DFT results

CoGe₂Ni₂PdSi₂ (space group No. 6) / DFT (PBEsol) / ρ_calc 7.700 g/cm3 / mean nearest-neighbor separation 2.317 angstrom / unit-cell edge length a 5.328 angstrom / unit-cell edge length b 3.315 angstrom / lattice parameter c 5.911 angstrom / β (conventional cell) 90.63 degrees
GeO₄Sn₂Zn, 2D sheet / DFT (PBEsol) / lowest optical-branch frequency at the BZ center (negative for an imaginary mode) -111.1 1/cm
Cd₅HgS₂Se₄ (space group No. 156), (0001)-plane biaxial strain: +1.6% / HSE06@PBE / computed direct gap Eg,dir 1.040 eV
rhombohedral germanium selenide / DFT (LDA) / c33 62.68 GPa / c44 46.32 GPa / VRH Poisson's ratio 0.227 / longitudinal sound velocity vl (polycrystalline) 4.210 km/s / transverse wave speed cT in a polycrystalline solid 2.502 km/s / ΘD (elastic) 294.4 K
ordered GaP₀.₈Sb₀.₂ (space group No. 82) / MACE-MPA-0 (machine-learned potential) (remark: without LO-TO splitting) / top zone-centre optical mode 351 1/cm
Ba2AlTaO6 (space group P4/mmm), +2% biaxial strain in the (100) plane / LAK / orientationally averaged effective hole mass (harmonic average) 1.501 m_e / strain-induced change in total energy 8.861 meV atom⁻¹ / mean in-plane stress (negative in compression) 5.471 GPa
ordered Sn₀.₂₅Si₀.₇₅O₂ (space group No. 12) / DFT (PBE) / formation energy -2.22 eV/atom
BiS₂Se₂V (space group No. 156) / DFT (LDA) / magnetic moment per atom 0.11 μ_B/atom
AgAuPd₂ (space group No. 225), cell parameters taken from Pd₂AuIn / DFT (r2SCAN) (remark: doubtful) / electronic density of states near the Fermi level (within about 0.2 eV) 0.430 states/eV per atom / average vF 3.315 10⁵ m/s
TiTaNbC3 (space group P-3m1), P-3m1 order with 0% unlike pairs / optB88-vdW / computed band gap Eg 0.00 eV
GeIrRuSi (space group No. 99), (001)-plane biaxial strain: +0.5% / SevenNet-l3i5 (machine-learned potential) / lowest optical-branch frequency at the BZ center (negative for an imaginary mode) -36.92 1/cm
theta-alumina, -2% strain applied along the [001] axis / DFT (PBE) / orientationally averaged effective hole mass (harmonic average) 4.000 m_e / strain-induced change in total energy 3.393 meV atom⁻¹ / uniaxial stress (+ tensile, − compressive) -5.590 GPa
CdSnZn₂ (space group No. 216) / DFT (PBE) (remark: doubtful: the k-mesh, or the interpolation on it, may be too coarse) / electronic density of states near the Fermi level (within about 0.2 eV) 0.339 states/eV per atom
Hf2SiGeO8 (space group Imm2) / SevenNet-0+D3(BJ) (machine-learned potential) / bulk modulus B 212 GPa
InN₃ScY (space group No. 65) / DFT (PBE) (remark: doubtful: it includes the strain energy of another functional's geometry) / energy relative to the I4mm ordering 7.842 meV atom⁻¹
lithium thiogallate (space group No. 164), (0001)-plane biaxial strain: +3% / DFT (PBEsol) / ε(0) 24.1